Simulation summary

According to hybrid DFT (HSE06), Cl2OF6 [P212121] has a calculated band gap Eg of 4.99 eV. At the DFT (r2SCAN) level, UFe6O12 [R-3] shows a K0 of 193 GPa. According to DFT (r2SCAN), a (121)-oriented NiCo4 surface [I4/m] has a specific surface energy of 2.27 J m-2. According to r²SCAN+DMFT at 600 K with a fixed double counting, Pd2CoTi [P4/mmm] (double counting: fixed, bands: r2scan, kelvin: 600) has a minimum of the magnetic-ion character at the VBM and at the CBM (DMFT, 0 if gapless or if the gap is set by a wide band) of 0.00 %. At the r²SCAN+rVV10 level, Co5SiP2 [P-4m2] shows a total magnetic moment per atom of 0.00 μB/atom. According to DFT (r2SCAN), AgTiVO5 [Pnma] has a ρ_calc of 4.51 g/cm3, an energy relative to competing phases of 24 meV atom⁻¹ and a cohesion energy of 5.69 eV/atom. At the DFT (r2SCAN) level, NiSbAs [Pbca] shows a total magnetic moment per atom of 0.00 μB/atom. At the DFT (r2SCAN) level, a (11-20)-oriented AlMn3Th2 surface [R-3m] shows a work function φ of 3.56 eV. According to r²SCAN+U, V4MnO5 [C2/m] has a maximum on-site magnetic moment of 4.17 Bohr magnetons, a net magnetization of 0.00 T and an energy advantage of parallel spin alignment over the best alternative arrangement of -265 meV per magnetic atom. According to r²SCAN+U, FeMoO3 [P-1] (remark: the magnetic order is undecided) has a maximum on-site magnetic moment of 3.38 Bohr magnetons, a net magnetization of 0.00 T and an energy advantage of parallel spin alignment over the best alternative arrangement of -72 meV per magnetic atom. According to r²SCAN+U, InTiF4 [Cmcm] has a formation enthalpy of -3.05 eV/atom. According to DFT (r2SCAN), a (10-10)-oriented AuRb surface [P63/mmc] has a specific surface energy of 0.23 J m-2. At the DFT (PBEsol) level, Ti4Cr2AlC5 [P63/mmc] shows a volume per atom of 10.3 Å^3/atom. At the r²SCAN+U level, MnFeIn2O6 [P31m] shows a ρ_calc of 6.19 g/cm3. At the DFT (r2SCAN) level, AlCoMn [Imma] shows a maximum on-site magnetic moment of 3.80 Bohr magnetons, a net magnetization of 0.00 T, an abs(P(EF)) of 0.00 % and an energy advantage of parallel spin alignment over the best alternative arrangement of -19.6 meV per magnetic atom. At the r²SCAN+rVV10 level, the (001) surface of MgMn3Te4 [P4/nmm] shows a specific surface energy of 0.15 J m-2.